Computed values

* Hf2MoB2 in P4/mbm: PBEsol, quasi-harmonic to first order αL (directional mean, 300 K, PBEsol) 5.9 ×10⁻⁶ K⁻¹, average αL (PBEsol, 300–1000 K) 6.9 ×10⁻⁶ K⁻¹, thermodynamic Gruneisen parameter γth from PBEsol at room temperature 1.46
* ErMgZn2 in Fm-3m: PBEsol, quasi-harmonic to first order αL (directional mean, 300 K, PBEsol) 15.6 ×10⁻⁶ K⁻¹, average αL (PBEsol, 300–1000 K) 16.2 ×10⁻⁶ K⁻¹, thermodynamic Gruneisen parameter γth from PBEsol at room temperature 1.48, isochoric thermal pressure coefficient at room temperature calculated with the PBEsol functional 3.17 MPa/K
* LiCuAl in P-62m: PBEsol, quasi-harmonic to first order αL (directional mean, 300 K, PBEsol) 19.8 ×10⁻⁶ K⁻¹, thermodynamic Gruneisen parameter γth from PBEsol at room temperature 1.64
* PaOs2 in I-42d: PBEsol, quasi-harmonic to first order αL (directional mean, 300 K, PBEsol) 7.5 ×10⁻⁶ K⁻¹, average αL (PBEsol, 300–1000 K) 7.8 ×10⁻⁶ K⁻¹, thermodynamic Gruneisen parameter γth from PBEsol at room temperature 2.38
* Cs2KVF6 in Fm-3m: PBEsol, quasi-harmonic to first order αL (directional mean, 300 K, PBEsol) 31.2 ×10⁻⁶ K⁻¹, thermodynamic Gruneisen parameter γth from PBEsol at room temperature 1.63
* La2Hg2Cd12Zn3 in C2/m: PBEsol, quasi-harmonic to first order αL (directional mean, 300 K, PBEsol) 22.5 ×10⁻⁶ K⁻¹, thermodynamic Gruneisen parameter γth from PBEsol at room temperature 2.41, isochoric thermal pressure coefficient at room temperature calculated with the PBEsol functional 4.69 MPa/K
* Na3TmHg2Pb2 in Pn-3m: PBEsol, quasi-harmonic to first order αL (directional mean, 300 K, PBEsol) 24.8 ×10⁻⁶ K⁻¹, thermodynamic Gruneisen parameter γth from PBEsol at room temperature 1.70, isochoric thermal pressure coefficient at room temperature calculated with the PBEsol functional 2.80 MPa/K
* half-Heusler ZrIrAs: PBEsol, quasi-harmonic to first order αL (directional mean, 300 K, PBEsol) 6.8 ×10⁻⁶ K⁻¹, average αL (PBEsol, 300–1000 K) 7.2 ×10⁻⁶ K⁻¹, thermodynamic Gruneisen parameter γth from PBEsol at room temperature 1.69
* Yb2Pd2In in P4/mbm: PBEsol, quasi-harmonic to first order αL (directional mean, 300 K, PBEsol) 14.7 ×10⁻⁶ K⁻¹, average αL (PBEsol, 300–1000 K) 15.2 ×10⁻⁶ K⁻¹, thermodynamic Gruneisen parameter γth from PBEsol at room temperature 1.72, isochoric thermal pressure coefficient at room temperature calculated with the PBEsol functional 3.41 MPa/K
* rock-salt MgS in Fm-3m: PBEsol, quasi-harmonic to first order αL (directional mean, 300 K, PBEsol) 15.9 ×10⁻⁶ K⁻¹, average αL (PBEsol, 300–1000 K) 17.1 ×10⁻⁶ K⁻¹, thermodynamic Gruneisen parameter γth from PBEsol at room temperature 1.70; vs experiment: linear thermal expansion coefficient = 14.6 10⁻⁶/K (cubic)
* Ni3RuAl4 in Im-3m: PBEsol, quasi-harmonic to first order αL (directional mean, 300 K, PBEsol) 10.8 ×10⁻⁶ K⁻¹, average αL (PBEsol, 300–1000 K) 11.8 ×10⁻⁶ K⁻¹, thermodynamic Gruneisen parameter γth from PBEsol at room temperature 1.90, isochoric thermal pressure coefficient at room temperature calculated with the PBEsol functional 5.81 MPa/K
* zinc-blende beryllium selenide in F-43m: PBEsol, quasi-harmonic to first order αL (directional mean, 300 K, PBEsol) 7.2 ×10⁻⁶ K⁻¹, average αL (PBEsol, 300–1000 K) 9.1 ×10⁻⁶ K⁻¹, thermodynamic Gruneisen parameter γth from PBEsol at room temperature 0.87, isochoric thermal pressure coefficient at room temperature calculated with the PBEsol functional 1.67 MPa/K